MnFe3Co2Ni10 in Pmm2, far pair by DFT-PBEsol (remark: doubtful: the cells may differ in a second way, such as a distortion that only some of them made, so their differences needn't come from the stated change) → energy of the pair relative to the two isolated defects -0.159 eV
(10-10)-oriented C14 Laves phase TaCo2 surface, 8.3 Å thick film by DFT-PBE → N(E) within ~0.2 eV of EF 1.480 states/eV per atom, spin polarisation near the Fermi level -2.86 %, largest local magnetic moment (spin contribution) 0.821 Bohr magnetons
tetrataenite (NiFe), (110) slab, 5.2 Å thick film by DFT-r2SCAN → N(E) within ~0.2 eV of EF 0.872 states/eV per atom, spin polarisation near the Fermi level -60.30 %, largest local magnetic moment (spin contribution) 3.138 Bohr magnetons
ordered Si3Sn1.5Ge0.5C in P3 by DFT-PBEsol → length of lattice vector a 6.517 Å, c 6.242 Å
alpha-SnO in P4/nmm, Cl incorporated on the O sublattice (Cl_O), site fraction 1/16 by rSCAN → N(E) within ~0.4 eV of EF 0.069 states/eV per atom
yuanjiangite (AuSn), (10-10) slab, 18.8 Å thick film by DFT-PBEsol → γ_surf 0.68 J m⁻²
tin selenide (SnSe2) in I-42d by HSE06@PBE → computed energy band gap 1.82 eV [measured: SnSe2 (P-3m1): band gap = 1.0 eV (n-type)]
(010)-oriented Ga2AsN surface in Cm, 5.3 Å thick film by DFT-PBE → ionization potential (IP) 5.32 eV
indium telluride (In2Te5), sheet by AM05 → ionization potential (IP) 4.86 eV
Ru-Ir-Ni-Al compound RuIr2NiAl4 in R-3m, (10-10) slab, 4.8 Å thick film by DFT-PBEsol → vacuum work function 4.83 eV
zinc-blende CdS by DFT-r2SCAN → CBM effective mass 0.15 mₑ [measured: CdS (phase not stated): electron mass = 0.21 m_e (weighted average over directions)]
Fe-Ni compound Fe2Ni in C2/m by DFT-PBEsol → minimum nearest-neighbour distance 2.447 Å
chalcopyrite AgGaS2 in I-42d, (110) surface, 6.0 Å film by PBE0@PBE → computed energy band gap 3.76 eV [measured: bulk AgGaS2 (I-42d): band gap = 2.64 eV (300 K, direct, absorption)]
SrH4O3 in Pmc21, Ba incorporated on the Sr sublattice (Ba_Sr), site fraction 1/4 by DFT (LDA) → substitutional energy 0.36 eV
Mg-Bi compound MgBi in P-6m2, Au incorporated on the Bi sublattice (Au_Bi), 1-in-18 doping, with +1% equibiaxial strain parallel to (0001) by DFT-PBE (remark: doubtful: it includes the strain energy of another functional's geometry) → substitutional energy -0.68 eV
(110)-oriented ordered Hf0.5Ti0.5N surface in P4/mmm, 4.4 Å thick film by DFT-PBEsol → γ_surf 1.62 J m⁻²